compound  space group  method  single-crystal elastic constant C33 [GPa]  single-crystal elastic constant C44 [GPa]  ν (Hill average)  longitudinal wave speed c_L in a polycrystal [km s⁻¹]  polycrystalline transverse sound velocity [km s⁻¹]  Debye characteristic temperature from elastic data [K]
rhombohedral Sc4IrCo2  R-3m, No. 166  DFT-PBEsol  146.4  58.74  0.324  4.963  2.532  329.0